Computed values

fluorinated monoclinic HfO2(-111), with 18.3 F per nm², ligand transfer F* + Al(CH3)3 → CH3* + AlF(CH3)2, which hands CH3 to a top Hf atom (originally bonded to 5 F and 3 O), 1.31 nm² cell / ωB97M-V//r2SCAN+rVV10 (remark: not checked against measurements; the starting site has a lower form; the surface is metastable, as it has a lower form) / energy of the deepest minimum found relative to the separated reactants: -1.74 eV / ΔE_rxn from the most strongly bound state found to the separated products: 1.92 eV
surface-fluorinated monoclinic ZrO₂(-111) (F coverage: 18.0 atoms/nm²), ligand transfer F* + Sn(acac)2 → acac* + SnF(acac), which hands acac to a top Zr atom (originally bonded to 5 F and 3 O), 1.33 nm² surface cell / rev-vdW-DF2//r2SCAN+rVV10 (remark: not checked against measurements; the starting site has a lower form; the surface is metastable, as it has a lower form) / energy of the deepest minimum found relative to the separated reactants: -2.18 eV / ΔE_rxn from the most strongly bound state found to the separated products: 1.60 eV
HfF4(-111), ligand transfer F* + SiCl2(CH3)2 → Cl* + SiFCl(CH3)2, which hands Cl to a top Hf atom (originally bonded to 6 F), 1.78 nm² cell / rev-vdW-DF2//r2SCAN+rVV10 (remark: not checked against measurements) / energy of the deepest minimum found relative to the separated reactants: -0.75 eV / ΔE_rxn from the most strongly bound state found to the separated products: 0.56 eV
(110)-oriented ZnF₂ surface, ligand transfer F* + SOCl2 → Cl* + SOFCl, which hands Cl to a top Zn atom (originally bonded to 5 F), 1.65 nm² surface cell / ωB97M-V//r2SCAN+rVV10 (remark: not checked against measurements) / energy of the deepest minimum found relative to the separated reactants: -1.49 eV / ΔE_rxn from the most strongly bound state found to the separated products: 1.05 eV
GaF3(01-12) at its fivefold site, ligand transfer F* + SiCl(CH3)3 → Cl* + SiF(CH3)3, which hands Cl to a top Ga atom (originally bonded to 5 F), 2.01 nm² cell / ωB97M-V//r2SCAN+rVV10 (remark: not checked against measurements) / energy of the deepest minimum found relative to the separated reactants: -2.20 eV
ScF3(100) at its fivefold site, ligand transfer F* + AlCl(CH3)2 → Cl* + AlF(CH3)2, which hands Cl to a top Sc atom (originally bonded to 5 F), 1.62 nm² cell / ωB97M-V//r2SCAN+rVV10 (remark: not checked against measurements) / energy of the deepest minimum found relative to the separated reactants: -2.83 eV / ΔE_rxn from the most strongly bound state found to the separated products: 2.60 eV
fluorinated α-Al₂O₃(0001) with 10.2 F/nm², ligand transfer F* + SiHCl(CH3)2 → Cl* + SiHF(CH3)2, which hands Cl to a top Al atom (originally bonded to 2 O and 2 F), 1.37 nm² surface cell / ωB97M-V//r2SCAN+rVV10 (remark: not checked against measurements; the starting site has a lower form) / energy of the deepest minimum found relative to the separated reactants: -1.34 eV / ΔE_rxn from the most strongly bound state found to the separated products: 1.13 eV
(10-10)-oriented LaCl₃ surface, ligand transfer Cl* + Sn(acac)2 → acac* + SnCl(acac), which hands acac to a top La atom (originally bonded to 8 Cl), 1.96 nm² surface cell / r2SCAN+rVV10 (remark: not checked against measurements) / energy of the deepest minimum found relative to the separated reactants: -2.06 eV / ΔE_rxn from the most strongly bound state found to the separated products: 1.35 eV